RbYHgTe3 (Cmcm); r2SCAN + spin-orbit coupling; spin splitting ΔE_VB: 0.00 meV; coefficient α of the SOC-induced valence-band spin splitting: 0.00 eV Å; conduction-band spin splitting: 0.00 meV; CB spin-splitting coefficient α: 0.00 eV Å
Bi2TeS2 (R3m); r2SCAN + spin-orbit coupling; spin splitting ΔE_VB: 93 meV; coefficient α of the SOC-induced valence-band spin splitting: 1.6 eV Å; conduction-band spin splitting: 220 meV; CB spin-splitting coefficient α: 3.3 eV Å
Sr5O4 (I4/m); r2SCAN + spin-orbit coupling; spin splitting ΔE_VB: 0.00 meV; coefficient α of the SOC-induced valence-band spin splitting: 0.00 eV Å; conduction-band spin splitting: 0.00 meV; CB spin-splitting coefficient α: 0.00 eV Å
SrAgScS3 (P2_1/m); r2SCAN + spin-orbit coupling; spin splitting ΔE_VB: 0.00 meV; coefficient α of the SOC-induced valence-band spin splitting: 0.00 eV Å; conduction-band spin splitting: 0.00 meV; CB spin-splitting coefficient α: 0.00 eV Å
Mg2SiO4 (Cmc21); r2SCAN + spin-orbit coupling; spin splitting ΔE_VB: 0.00 meV; conduction-band spin splitting: 0.00 meV
KPbCl3 (Cmcm); r2SCAN + spin-orbit coupling; spin splitting ΔE_VB: 0.00 meV; coefficient α of the SOC-induced valence-band spin splitting: 0.00 eV Å; conduction-band spin splitting: 0.00 meV; CB spin-splitting coefficient α: 0.00 eV Å
Cs3AgHg2Cl8 (P-3m1); r2SCAN + spin-orbit coupling; spin splitting ΔE_VB: 0.00 meV; coefficient α of the SOC-induced valence-band spin splitting: 0.00 eV Å; conduction-band spin splitting: 0.00 meV; CB spin-splitting coefficient α: 0.00 eV Å
CsTlPb2Br6 (R3); r2SCAN + spin-orbit coupling; spin splitting ΔE_VB: 30 meV; coefficient α of the SOC-induced valence-band spin splitting: 0.56 eV Å; conduction-band spin splitting: 130 meV; CB spin-splitting coefficient α: 1.4 eV Å
C17H15N2O3P (P-1); r2SCAN + spin-orbit coupling; spin splitting ΔE_VB: 0.00 meV; coefficient α of the SOC-induced valence-band spin splitting: 0.00 eV Å; conduction-band spin splitting: 0.00 meV; CB spin-splitting coefficient α: 0.00 eV Å
C2H6KN4O4P (Fdd2); r2SCAN + spin-orbit coupling; spin splitting ΔE_VB: 0.00 meV; conduction-band spin splitting: 0.00 meV
C8H17N3O4 (P2_1); r2SCAN + spin-orbit coupling; spin splitting ΔE_VB: 0.00 meV; conduction-band spin splitting: 0.00 meV
Sc2TiO5 (Cmc2_1); r2SCAN + spin-orbit coupling; spin splitting ΔE_VB: 0.00 meV; conduction-band spin splitting: 1 meV
K2Na2HgSb2 (R-3m); r2SCAN + spin-orbit coupling; spin splitting ΔE_VB: 0.00 meV; coefficient α of the SOC-induced valence-band spin splitting: 0.00 eV Å; conduction-band spin splitting: 0.00 meV; CB spin-splitting coefficient α: 0.00 eV Å
C16H15BrCl3NO2 (P-1); r2SCAN + spin-orbit coupling; spin splitting ΔE_VB: 0.00 meV; coefficient α of the SOC-induced valence-band spin splitting: 0.00 eV Å; conduction-band spin splitting: 0.00 meV; CB spin-splitting coefficient α: 0.00 eV Å
Sr3Ca2Si2N6 (C2/c); r2SCAN + spin-orbit coupling; spin splitting ΔE_VB: 0.00 meV; coefficient α of the SOC-induced valence-band spin splitting: 0.00 eV Å; conduction-band spin splitting: 0.00 meV; CB spin-splitting coefficient α: 0.00 eV Å
Ca6As2PI3 (C2/m); r2SCAN + spin-orbit coupling; spin splitting ΔE_VB: 0.00 meV; coefficient α of the SOC-induced valence-band spin splitting: 0.00 eV Å; conduction-band spin splitting: 0.00 meV; CB spin-splitting coefficient α: 0.00 eV Å
Cs2LiTlF6 (Fm-3m); r2SCAN + spin-orbit coupling; spin splitting ΔE_VB: 0.00 meV; coefficient α of the SOC-induced valence-band spin splitting: 0.00 eV Å; conduction-band spin splitting: 0.00 meV; CB spin-splitting coefficient α: 0.00 eV Å
C11H16BrClNOPt (P-1); r2SCAN + spin-orbit coupling; spin splitting ΔE_VB: 0.00 meV; coefficient α of the SOC-induced valence-band spin splitting: 0.00 eV Å; conduction-band spin splitting: 0.00 meV; CB spin-splitting coefficient α: 0.00 eV Å
Cs2Th2S5 (Cmce); r2SCAN + spin-orbit coupling; spin splitting ΔE_VB: 0.00 meV; coefficient α of the SOC-induced valence-band spin splitting: 0.00 eV Å; conduction-band spin splitting: 0.00 meV; CB spin-splitting coefficient α: 0.00 eV Å
C6H17GeN3S3 (P-1); r2SCAN + spin-orbit coupling; spin splitting ΔE_VB: 0.00 meV; coefficient α of the SOC-induced valence-band spin splitting: 0.00 eV Å; conduction-band spin splitting: 0.00 meV; CB spin-splitting coefficient α: 0.00 eV Å
K2Ca2WO6 (C2/m); r2SCAN + spin-orbit coupling; spin splitting ΔE_VB: 0.00 meV; coefficient α of the SOC-induced valence-band spin splitting: 0.00 eV Å; conduction-band spin splitting: 0.00 meV; CB spin-splitting coefficient α: 0.00 eV Å
YbB4O7 (Pmn2_1); r2SCAN + spin-orbit coupling; spin splitting ΔE_VB: 6 meV; conduction-band spin splitting: 0.00 meV; CB spin-splitting coefficient α: 0.07 eV Å
Ge2SeS (P21/m); r2SCAN + spin-orbit coupling; spin splitting ΔE_VB: 0.00 meV; coefficient α of the SOC-induced valence-band spin splitting: 0.00 eV Å; conduction-band spin splitting: 0.00 meV; CB spin-splitting coefficient α: 0.00 eV Å
Mg2TeSe (Cm); r2SCAN + spin-orbit coupling; spin splitting ΔE_VB: 0.00 meV; coefficient α of the SOC-induced valence-band spin splitting: 0.11 eV Å; conduction-band spin splitting: 0.00 meV
Rb5H4Cl (Immm); r2SCAN + spin-orbit coupling; spin splitting ΔE_VB: 0.00 meV; coefficient α of the SOC-induced valence-band spin splitting: 0.00 eV Å; conduction-band spin splitting: 0.00 meV; CB spin-splitting coefficient α: 0.00 eV Å
CsNa3(NO3)4 (R32); r2SCAN + spin-orbit coupling; spin splitting ΔE_VB: 0.00 meV; conduction-band spin splitting: 0.00 meV
(C2H6OS)(CH2Cl2) (P-1); r2SCAN + spin-orbit coupling; spin splitting ΔE_VB: 0.00 meV; coefficient α of the SOC-induced valence-band spin splitting: 0.00 eV Å; conduction-band spin splitting: 0.00 meV; CB spin-splitting coefficient α: 0.00 eV Å
Y2OSe2 (Ibam); r2SCAN + spin-orbit coupling; spin splitting ΔE_VB: 0.00 meV; coefficient α of the SOC-induced valence-band spin splitting: 0.00 eV Å; conduction-band spin splitting: 0.00 meV; CB spin-splitting coefficient α: 0.00 eV Å
Ga2TeSe4 (I4/m); r2SCAN + spin-orbit coupling; spin splitting ΔE_VB: 0.00 meV; coefficient α of the SOC-induced valence-band spin splitting: 0.00 eV Å; conduction-band spin splitting: 0.00 meV; CB spin-splitting coefficient α: 0.00 eV Å
cesium hydroxide (Pnma); r2SCAN + spin-orbit coupling; spin splitting ΔE_VB: 0.00 meV; coefficient α of the SOC-induced valence-band spin splitting: 0.00 eV Å; conduction-band spin splitting: 0.00 meV; CB spin-splitting coefficient α: 0.00 eV Å
BeGeN2 (I-42d); r2SCAN + spin-orbit coupling; spin splitting ΔE_VB: 0.00 meV; conduction-band spin splitting: 0.00 meV
YNb3(PO4)6 (R3); r2SCAN + spin-orbit coupling; spin splitting ΔE_VB: 13 meV; coefficient α of the SOC-induced valence-band spin splitting: 0.14 eV Å; conduction-band spin splitting: 24 meV; CB spin-splitting coefficient α: 0.25 eV Å